We ran r2SCAN meta-GGA on intermetallic Sc$_2$Al [P6$_3$/mmc, #194] and found that its Sc-3d N(E$_F$) per eV per Sc atom is 1.15 and its Al-3p N(E$_F$) per eV per Al atom is 0.19. When Zr$_2$Rh$_2$Cu$_2$InAl [P$\bar{4}$m2, #115] is calculated with r2SCAN meta-GGA, the Zr-4d N(E$_F$) per eV per Zr atom is 1.13, the Rh-4d N(E$_F$) per eV per Rh atom is 0.51, the Cu-3d N(E$_F$) per eV per Cu atom is 0.25, the In-5s N(E$_F$) per eV per In atom is 0.024, the In-5p N(E$_F$) per eV per In atom is 0.46 and the Al-3p N(E$_F$) per eV per Al atom is 0.49. When the iridium platinum germanide IrPtGe$_2$ [Pmn2$_1$, #31] is calculated with r2SCAN meta-GGA, the Ir-5d N(E$_F$) per eV per Ir atom is 0.18, the Pt-5d N(E$_F$) per eV per Pt atom is 0.082, the Ge-4s N(E$_F$) per eV per Ge atom is 0.023 and the Ge-4p N(E$_F$) per eV per Ge atom is 0.11. We ran r2SCAN meta-GGA on Ti6TaBi [Amm2] and found that its Ti-3d N(E$_F$) per eV per Ti atom is 0.88, its Ta-5d N(E$_F$) per eV per Ta atom is 0.65, its Bi-6s N(E$_F$) per eV per Bi atom is 0.010 and its Bi-6p N(E$_F$) per eV per Bi atom is 0.098. When Zr3PtAl3 [Cmcm] is calculated with r2SCAN meta-GGA, the Zr-4d N(E$_F$) per eV per Zr atom is 0.88, the Pt-5d N(E$_F$) per eV per Pt atom is 0.26 and the Al-3p N(E$_F$) per eV per Al atom is 0.19. We ran r2SCAN meta-GGA on intermetallic Li$_2$PdIn [F$\bar{4}$3m, #216] and found that its Pd-4d N(E$_F$) per eV per Pd atom is 0.24, its In-5s N(E$_F$) per eV per In atom is 0.072 and its In-5p N(E$_F$) per eV per In atom is 0.86. We ran r2SCAN meta-GGA on intermetallic Mg$_4$ZrZn$_5$ [P4/mmm, #123] and found that its Zr-4d N(E$_F$) per eV per Zr atom is 0.93 and its Zn-3d N(E$_F$) per eV per Zn atom is 0.005. When intermetallic Ti$_8$TaNb$_6$ [R$\bar{3}$, #148] is calculated with r2SCAN meta-GGA, the Ti-3d N(E$_F$) per eV per Ti atom is 1.22, the Ta-5d N(E$_F$) per eV per Ta atom is 0.60 and the Nb-4d N(E$_F$) per eV per Nb atom is 0.93. When intermetallic Ru$_2$Ir [Cmcm, #63] is calculated with r2SCAN meta-GGA, the Ru-4d N(E$_F$) per eV per Ru atom is 0.78 and the Ir-5d N(E$_F$) per eV per Ir atom is 0.66. When the silver manganese palladium oxide Ag$_3$MnPd$_3$O$_8$ [C2/m, #12] is calculated with r2SCAN meta-GGA, the Ag-4d N(E$_F$) per eV per Ag atom is 0.004, the Mn-3d N(E$_F$) per eV per Mn atom is 0.010, the Pd-4d N(E$_F$) per eV per Pd atom is 0.046 and the O-2p N(E$_F$) per eV per O atom is 0.011. We ran r2SCAN meta-GGA on intermetallic TiCu$_5$In$_2$ [P4/mmm, #123] and found that its Ti-3d N(E$_F$) per eV per Ti atom is 1.38, its Cu-3d N(E$_F$) per eV per Cu atom is 0.080, its In-5s N(E$_F$) per eV per In atom is 0.026 and its In-5p N(E$_F$) per eV per In atom is 0.21. We ran r2SCAN meta-GGA on intermetallic Ti$_5$NbGa$_4$ [P4/mmm, #123] and found that its Ti-3d N(E$_F$) per eV per Ti atom is 0.75, its Nb-4d N(E$_F$) per eV per Nb atom is 0.78, its Ga-4s N(E$_F$) per eV per Ga atom is 0.011 and its Ga-4p N(E$_F$) per eV per Ga atom is 0.18. When intermetallic Sr$_3$Pt$_3$Ga$_2$ [Pnma, #62] is calculated with r2SCAN meta-GGA, the Sr-4d N(E$_F$) per eV per Sr atom is 0.24, the Pt-5d N(E$_F$) per eV per Pt atom is 0.11, the Ga-4s N(E$_F$) per eV per Ga atom is 0.030 and the Ga-4p N(E$_F$) per eV per Ga atom is 0.33. We ran r2SCAN meta-GGA on Hf6Pt7Al16 [Fm-3m] and found that its Hf-5d N(E$_F$) per eV per Hf atom is 0.51, its Pt-5d N(E$_F$) per eV per Pt atom is 0.11 and its Al-3p N(E$_F$) per eV per Al atom is 0.19. When the zirconium iridium silicide ZrIrSi$_2$ [Cmcm, #63] is calculated with r2SCAN meta-GGA, the Zr-4d N(E$_F$) per eV per Zr atom is 1.03, the Ir-5d N(E$_F$) per eV per Ir atom is 0.45 and the Si-3p N(E$_F$) per eV per Si atom is 0.23. We ran r²SCAN+rVV10 on La4BiSb2N2 [C2/m] and found that its N-2p N(E$_F$) per eV per N atom is 0.020. When the hafnium germanide Hf$_5$Ge$_4$ [P6$_3$/mcm, #193] is calculated with r2SCAN meta-GGA, the Hf-5d N(E$_F$) per eV per Hf atom is 0.51, the Ge-4s N(E$_F$) per eV per Ge atom is 0.009 and the Ge-4p N(E$_F$) per eV per Ge atom is 0.12. When intermetallic La$_4$Rh$_3$Au [Pmm2, #25] is calculated with r2SCAN meta-GGA, the La-5d N(E$_F$) per eV per La atom is 0.68, the La-4f N(E$_F$) per eV per La atom is 0.062, the Rh-4d N(E$_F$) per eV per Rh atom is 0.19 and the Au-5d N(E$_F$) per eV per Au atom is 0.047. We ran r2SCAN meta-GGA on the rhodium platinum phosphide RhPtP [F$\bar{4}$3m, #216] and found that its Rh-4d N(E$_F$) per eV per Rh atom is 0.94, its Pt-5d N(E$_F$) per eV per Pt atom is 0.51 and its P-3p N(E$_F$) per eV per P atom is 0.45. We ran r²SCAN+rVV10 on Ag2PoSe3 [C2/c] and found that its Ag-4d N(E$_F$) per eV per Ag atom is 0.061, its Po-6p N(E$_F$) per eV per Po atom is 0.20 and its Se-4p N(E$_F$) per eV per Se atom is 0.15. When MoMn3Ni12 [P4/mmm] is calculated with r2SCAN meta-GGA, the Mo-4d N(E$_F$) per eV per Mo atom is 0.95, the Mn-3d N(E$_F$) per eV per Mn atom is 0.16 and the Ni-3d N(E$_F$) per eV per Ni atom is 0.48. When intermetallic SrAu$_2$Al$_3$ [C2/m, #12] is calculated with r2SCAN meta-GGA, the Sr-4d N(E$_F$) per eV per Sr atom is 0.46, the Au-5d N(E$_F$) per eV per Au atom is 0.088 and the Al-3p N(E$_F$) per eV per Al atom is 0.39. We ran r2SCAN meta-GGA on intermetallic MgNi$_6$Sn$_6$ [P6/mmm, #191] and found that its Ni-3d N(E$_F$) per eV per Ni atom is 0.63, its Sn-5s N(E$_F$) per eV per Sn atom is 0.089 and its Sn-5p N(E$_F$) per eV per Sn atom is 0.30. When Tc$_2$O$_3$F$_3$ [R$\bar{3}$, #148] is calculated with r2SCAN meta-GGA, the Tc-4d N(E$_F$) per eV per Tc atom is 0.87, the O-2p N(E$_F$) per eV per O atom is 0.28 and the F-2p N(E$_F$) per eV per F atom is 0.058. We ran r2SCAN meta-GGA on the strontium rhodium iridium boride SrRhIrB$_2$ [I$\bar{4}$m2, #119] and found that its Sr-4d N(E$_F$) per eV per Sr atom is 0.10, its Rh-4d N(E$_F$) per eV per Rh atom is 0.086, its Ir-5d N(E$_F$) per eV per Ir atom is 0.081 and its B-2p N(E$_F$) per eV per B atom is 0.088. We ran r2SCAN meta-GGA on the hafnium vanadium nickel arsenide HfV$_2$Ni$_4$As$_4$ [Pm, #6] and found that its Hf-5d N(E$_F$) per eV per Hf atom is 0.42, its V-3d N(E$_F$) per eV per V atom is 0.73, its Ni-3d N(E$_F$) per eV per Ni atom is 0.29, its As-4s N(E$_F$) per eV per As atom is 0.013 and its As-4p N(E$_F$) per eV per As atom is 0.14. We ran r2SCAN meta-GGA on intermetallic Cr$_2$Ni$_5$Rh$_2$ [P$\bar{1}$, #2] and found that its Cr-3d N(E$_F$) per eV per Cr atom is 1.19, its Ni-3d N(E$_F$) per eV per Ni atom is 1.12 and its Rh-4d N(E$_F$) per eV per Rh atom is 1.13. We ran r2SCAN meta-GGA on intermetallic Ca$_3$LaMg$_8$ [R3m, #160] and found that its Ca-3d N(E$_F$) per eV per Ca atom is 0.73, its La-5d N(E$_F$) per eV per La atom is 1.54 and its La-4f N(E$_F$) per eV per La atom is 0.13. We ran r2SCAN meta-GGA on intermetallic Pt$_4$CuZnAl$_2$ [R$\bar{3}$m, #166] and found that its Pt-5d N(E$_F$) per eV per Pt atom is 0.41, its Cu-3d N(E$_F$) per eV per Cu atom is 0.11, its Zn-3d N(E$_F$) per eV per Zn atom is 0.009 and its Al-3p N(E$_F$) per eV per Al atom is 0.37. We ran r2SCAN meta-GGA on Cr5Ge3C [P63/mcm] and found that its Cr-3d N(E$_F$) per eV per Cr atom is 0.89, its Ge-4s N(E$_F$) per eV per Ge atom is 0.029, its Ge-4p N(E$_F$) per eV per Ge atom is 0.15 and its C-2p N(E$_F$) per eV per C atom is 0.14. When LiAu2Zn2 [C2/m] is calculated with r2SCAN meta-GGA, the Au-5d N(E$_F$) per eV per Au atom is 0.054 and the Zn-3d N(E$_F$) per eV per Zn atom is 0.005. When MgScTa2N4 [P2/m] is calculated with r2SCAN meta-GGA, the Sc-3d N(E$_F$) per eV per Sc atom is 0.27, the Ta-5d N(E$_F$) per eV per Ta atom is 0.81 and the N-2p N(E$_F$) per eV per N atom is 0.13.